Simulation summary

DFT-HSE06 run on monoclinic hafnium oxide (space group P21/c), V_{O}-N_{O}, on the O site with 4 Hf neighbours at a mean 2.20 Å and the O site with 3 Hf neighbours at a mean 2.08 Å, net spin 1 μB at charge 0 and 0 μB at charge -1, in a metastable form at charge -1 (remark: such values missed their lab check) finished: reorganisation energy λ for q = 0, starting at the q = -1 equilibrium geometry = 1.04 eV, Huang–Rhys factor for lattice relaxation after the charge-state change -1 → 0, evaluated in charge state 0 = 34, effective vibrational quantum ħΩ at charge 0 along the generalized coordinate Q between charge states 0 and -1 = 24 meV, reorganisation energy λ for q = -1, starting at the q = 0 equilibrium geometry = 0.96 eV, Huang–Rhys factor for lattice relaxation after the charge-state change 0 → -1, evaluated in charge state -1 = 32, effective vibrational quantum ħΩ at charge -1 along the generalized coordinate Q between charge states 0 and -1 = 23 meV
HSE06 ΔSCF on r2SCAN geometries run on amorphous oxide of Ga and Zn in the atomic ratio 2:1, Zn atom (neighbours O at 1.92, 1.98 and 2.08 Å; H at 1.75 Å; nearest metal Zn at 2.95 Å; 1.75 Å from the defect) at an O vacancy with one H 3.0 Å away (charge -1; as H on metal; the missing O was bonded to 2 Ga and 2 Zn; the metals nearest to the vacant site are Ga at 1.1 Å, Ga at 1.7 Å, Zn at 2.5 Å, Ga at 3.2 Å and Zn at 3.4 Å) (remark: not checked against measurements; a learned potential made the glass; metals trap two of the electrons; includes a lasting rearrangement of the glass; without the cell's charged background, about 0.2 eV higher per unit of positive charge) finished: EB(Zn 2p) − ⟨EB(Zn 2p, defect-free film)⟩ = 0.05 eV
r2SCAN+rVV10//rev-vdW-DF2 run on CH3C(CH3)NH on Hf/N-terminated HfN(100) (remark: the same calculation in rev-vdW-DF2 missed its lab check on binding energies) finished: Gibbs adsorption energy within the harmonic approximation at 200 °C and 10 Pa = -0.92 eV, Gibbs adsorption energy within the harmonic approximation at 300 °C and 10 Pa = -0.64 eV, Gibbs adsorption energy within the harmonic approximation at 400 °C and 10 Pa = -0.37 eV
DFT-HSE06 run on α-Al2O3 (space group R-3c), Mg on Al's site next to Zr on Al's site, charge +1, spin 1/2, about C1 symmetry, nucleus: Al with 6 O at 1.81 to 2.01 Å, 1.84 Å from the atom with the most spin (remark: the isotropic part lacks core polarization) finished: ²⁷Al isotropic hyperfine coupling constant = -28.2 MHz, ²⁷Al dipolar hyperfine coupling b (A∥ = a_iso + 2b) = 0.92 MHz
LAK on r2SCAN geometries run on amorphous Ga-Zn oxide (Ga:Zn = 5:1), Ga atom (bonded to 4 O; to 5 O without the defect; 2.42 Å from the defect) at an O vacancy (charge +2; the missing O was bonded to 2 Ga and 2 Zn; nearest metals Ga at 2.2 Å, Ga at 2.4 Å, Zn at 2.5 Å, Zn at 2.8 Å and Ga at 3.4 Å) (remark: such values missed their lab check; a learned potential made the glass) finished: ⁷¹Ga C_Q = 24.3 MHz
DFT-r2SCAN run on silica, primary knock-on silicon atom, α-quartz structure, bonded to 4 O, 180-atom cell at 0 K, kicked about 3° off [11-20], 56° from pointing at a bonded neighbour, on a line that passes 0.3 Å from the Si atom 4.9 Å ahead, one trajectory after a recoil of 35.7 eV (remark: not checked against measurements) finished: max. PE over trajectory frames (perfect lattice taken as zero) = 28.54 eV
CCSD(T)//ωB97X-D3(BJ) run on the gas-phase protolysis Al(CH3CH(CH3)O)(CH3)2 + CH3CH2OH → Al(CH3CH(CH3)O)(CH3CH2O)(CH3) + CH4 finished: enthalpy change from reactants to products at 298 K = -142.5 kJ/mol
DFT-PBEsol run on zinc telluride, Sn_{Te} defect, charge -2 finished: onsite force constant Φii of the tin atom along any direction = 10.5 eV/Å²
rev-vdW-DF2//r2SCAN+rVV10 run on α-AlF3(01-12), six-coordinated site, reaction Al(DME)* + 3 F* → Al vacancy + AlF3(DME)(g) (DME = 1,2-dimethoxyethane) at a top Al atom (originally bonded to 6 F), 1.92 nm² cell (remark: not checked against measurements) finished: desorption energy (E_des) of the etch product = 5.61 eV
transition-state theory with Eckart tunneling on PBE0-D3(BJ)//ωB97X-D3(BJ) run on gas-phase abstraction Ru(Me-amd)2(CO)2 + CH3 → Ru(CH3NC(CH2)NCH3)(Me-amd)(CO)2 + CH4, Me-amd: N,N'-dimethylacetamidinate (remark: not checked against measurements) finished: log10 of the high-pressure-limit rate constant (cm³ molecule⁻¹ s⁻¹) at 100 °C = -16.3, log10 of the high-pressure-limit rate constant (cm³ molecule⁻¹ s⁻¹) at 200 °C = -15.8, log10 of the high-pressure-limit rate constant (cm³ molecule⁻¹ s⁻¹) at 300 °C = -15.3, log10 of the high-pressure-limit rate constant (cm³ molecule⁻¹ s⁻¹) at 400 °C = -15.0
TASK run on an N vacancy with added 2 H near the interface of Al2O3 on GaN(0001), 1.5 Å into the GaN from interface 1, the Ga face, (0001), of GaN against Al2O3 (remark: one site in one model; the passivant doesn't stay bonded at the defect; the defect moves or rebonds away from this site; includes a wider rearrangement of the stack; its depth differs with its charge; the same calculation in HSE06 missed its lab check) finished: ε(+5/+3) − E_VBM, GaN = 0.93 eV, ε(+3/+1) − E_VBM, GaN = 1.13 eV
LAK ΔSCF on r2SCAN geometries run on amorphous oxide of In and Zn in the atomic ratio 2:1, In atom (with a share of the trapped electrons; neighbours O at 2.07, 2.16, 2.26, 2.37 and 2.39 Å; nearest metal In at 2.94 Å; 6.71 Å from the defect) at an O vacancy holding one H (charge -1; as H on metal; the missing O was bonded to 3 In and 1 Zn; nearest metals In at 1.8 Å, In at 2.3 Å, Zn at 2.7 Å, In at 3.7 Å and In at 3.8 Å) (remark: not checked against measurements; a learned potential made the glass; it may ionize in a larger cell; metals trap two of the electrons, and in HSE06 such forms are almost never as stable as charge +1; without the cell's charged background, about 0.2 eV higher per unit of positive charge) finished: EB(In 3d) − ⟨EB(In 3d, defect-free film)⟩ = -0.50 eV
r2SCAN with semicore states run on amorphous In-Ga-Zn oxide (In:Ga:Zn = 5:1:3), Zn atom (bonded to 5 O at 2.00 to 2.48 Å), defect-free, quenched sample 6 (remark: such values missed their lab check; a learned potential made the glass) finished: ⁶⁷Zn quadrupole coupling constant (C_Q) = 10.6 MHz
DFT-r2SCAN run on an extra Sc atom in amorphous sp²-bonded BN, charge +3, mean over cells' lowest sites (remark: this method missed its lab check; the glass is a bond-switching model) finished: shortest interatomic distance from Sc = 2.15 Å
DD-PBE0 on HSE06 geometries run on HfZrO4 (space group Pc), Al on Hf's site next to W on Hf's site, polar orthorhombic phase, Hf and Zr in alternate (001) planes, charge -1, spin 1, about C1 symmetry, nucleus: W with 7 O at 1.98 to 2.31 Å, part of the defect and with the most spin finished: net spin within the atom's Voronoi cell = 1.496 electrons
LAK on r2SCAN geometries run on amorphous In-Ga oxide (In:Ga = 3:1), O atom (bonded to 2 In and 1 Ga at 1.82 to 2.23 Å), defect-free, quenched sample 8 (remark: such values missed their lab check; a learned potential made the glass) finished: ¹⁷O quadrupole coupling C_Q (eQV_zz/h) = 4.92 MHz
LAK on r2SCAN geometries run on amorphous oxide of In and Zn in the atomic ratio 1:2, Zn atom (bonded to 4 O; 3.40 Å from the defect) at an O vacancy holding one H (charge -1; as H on metal; the missing O was bonded to 3 In and 1 Zn; nearest metals In at 2.2 Å, In at 2.2 Å, Zn at 2.3 Å, In at 2.3 Å and In at 3.1 Å) (remark: such values missed their lab check; a learned potential made the glass; it may ionize in a larger cell; metals trap two of the electrons, and in HSE06 such forms are almost never as stable as charge +1; the sign means little, as η is near 1) finished: ⁶⁷Zn quadrupole coupling constant (C_Q) = -16.4 MHz
DFT (LDA) run on RP Sr4Zr3O10, (001) film at -2% biaxial strain, space group P21/c, the ideal Ruddlesden-Popper cell's axes a ≤ b (remark: not checked against measurements; the Ruddlesden-Popper cell can't hold tilts that may lower it) finished: a-axis length = 3.984 Å, b = 3.984 Å, lattice constant c = 29.280 Å, unit-cell volume per formula unit (V/Z) = 232.36 Å^3, mean metal–anion–metal bridging angle between octahedra = 154.0 °, greatest deviation of any interaxial angle from 90° = 0.3 °
PBE0-D3(BJ)/SMD//B3LYP-D4 run on aqueous cleavage of the Ge-O bond of Ge(GeH3)2(OH)-OGeH3 (a cluster model of germanium's native oxide) by F⁻, 3 further explicit waters, etchant at 1 mol/L, associative path (remark: this method missed its lab check; the change with temperature is unreliable) finished: per-bond log10 TST rate (rate in s⁻¹) for 1 M etchant at T = 80 °C = -0.2
DFT-HSE06 run on Zr-site Al near the a-ZrO2/a-Al2O3 interface, 4.7 Å into the amorphous ZrO2 from interface 1, at a site bonded to 6 O (remark: one site in one model; a metastable level; involves a charge at which the stack's own anions bond to each other; not converged with the cell's size; this method missed its lab check; includes rebonding) finished: ΔQ = (Σ mi ΔR_i²)^½ between charge states +1 and 0 = 11.1 amu^½ Å
DFT-r2SCAN run on interstitial Na in amorphous W36Si14N50, relaxed from the largest voids, mean over sites (remark: a learned potential made the glass) finished: QTAIM charge of Na at the saddle point of the hop with the smallest migration barrier = 0.83 e, volume assigned to sodium by Bader partitioning at the transition state of the lowest-activation-energy hop = 7.4 Å^3, atomic magnetic moment of Na at the saddle of the minimum-barrier hop = 0 Bohr magnetons, d_min(Na–X), X = any atom, at the lowest-energy-barrier saddle point = 2.13 Å
PBE0-D3(BJ) on r2SCAN+rVV10 geometries run on H12Si108 model of a-Si:H with 10% H, reaction Si-Si + CH3OH → Si-OCH3 + H-Si of one molecule with one Si-Si bond, mean over 3 typical bonds (remark: barely checked against measurements; a learned potential made the glass; probably about 0.2 eV too low, to judge by coupled cluster on molecules; many such bonds gave no path; at some sites the attacked bond doesn't fully break; at some sites a higher saddle may lie on the way) finished: reaction barrier measured from the molecule's most stable state beside the bond = 2.59 eV
PBE0-D3(BJ)//ωB97X-D3(BJ) run on gas-phase dissociative ionization e⁻ + Ga(OH)(Me-amd)2 → Ga(Me-amd)2⁺ + OH + 2 e⁻, Me-amd: N,N'-dimethylacetamidinato (remark: not checked against measurements) finished: thermochemical threshold at 0 K = 8.60 eV
ωB97M-V/C-PCM//B3LYP-D4 run on HF(aq) with H3O⁺(aq) cleaving the Si-Si bond of Si(OH)F-Si on an edge of a ten-atom silicon cluster capped with H modelling a (100) surface, 3 further explicit waters, etchant at 1 mol/L, its parts already together, an alternative to the lowest path found, associative path (remark: this method missed its lab check) finished: Gibbs free energy of activation ΔG‡ at 25 °C for the greatest climb from the reactants or any previously reached minimum = 114.1 kJ/mol